Computed values

| Crystal | Space group | System | Method | Result |
|---|---|---|---|---|
| SrAuCuSi2 | I-4m2 | +1.6% uniaxial strain along [001] | HSE06 | wavenumber of the lowest-lying optical phonon at the Brillouin zone centre (negative if imaginary) 77.15 cm-1 |
| tetragonal Co4Cu3Ti | I4/mmm, #139 | - | PBEsol | wavenumber of the lowest-lying optical phonon at the Brillouin zone centre (negative if imaginary) 143.7 cm-1 |
| tetragonal La2O2Te | I4/mmm, #139 | under uniaxial strain of +1.5% in the [110] direction | r2SCAN | wavenumber of the lowest-lying optical phonon at the Brillouin zone centre (negative if imaginary) 66.44 cm-1; directionally averaged lattice thermal conductivity κL at 300 K 7.589 W/mK; 300 K lattice thermal conductivity (LTC) transverse to the c axis 9.403 W/mK; lattice contribution to the c-axis thermal conductivity at 300 K 3.962 W/mK; κl,avg (300 K, no isotope scattering) 7.777 W/mK |
| orthorhombic AsGaInN | Pmn21, #31 | (001) in-plane biaxial strain of -2% | PET-OMat-S (machine-learned potential) | wavenumber of the lowest-lying optical phonon at the Brillouin zone centre (negative if imaginary) 66.10 cm-1 |
| cubic CaF6He2Hf | Fm-3m, #225 | - | PET-MAD-S 1.6 (machine-learned potential) | wavenumber of the lowest-lying optical phonon at the Brillouin zone centre (negative if imaginary) 16.34 cm-1 |
| cubic Mn3Si | Pm-3n, #223 | at the lattice parameters of Mo3Si | PBEsol | wavenumber of the lowest-lying optical phonon at the Brillouin zone centre (negative if imaginary) -105.9 cm-1 |
| hexagonal BaGaPt | P63/mmc, #194 | - | SevenNet-l3i5 (machine-learned potential) | wavenumber of the lowest-lying optical phonon at the Brillouin zone centre (negative if imaginary) 33.57 cm-1 |
| L12 Pt3Ag | Pm-3m | - | LDA | wavenumber of the lowest-lying optical phonon at the Brillouin zone centre (negative if imaginary) 124.5 cm-1 |
| cubic GaMg6Zn | Pm-3, #200 | - | PBEsol | wavenumber of the lowest-lying optical phonon at the Brillouin zone centre (negative if imaginary) 78.98 cm-1; λep 0.421; 300 K electron mean free path 9.533 nm |
| SrTiP2O8 | P-3 | - | SevenNet-l3i5 (machine-learned potential) | wavenumber of the lowest-lying optical phonon at the Brillouin zone centre (negative if imaginary) 37.53 cm-1 |
| Sn3Ge2Si3 | P3m1 | at 1.5 GPa | PBEsol | wavenumber of the lowest-lying optical phonon at the Brillouin zone centre (negative if imaginary) 30.39 cm-1 |
| tetragonal BPSi2 | I-42d, #122 | pressure: 12 GPa | r2SCAN | wavenumber of the lowest-lying optical phonon at the Brillouin zone centre (negative if imaginary) 207.7 cm-1 |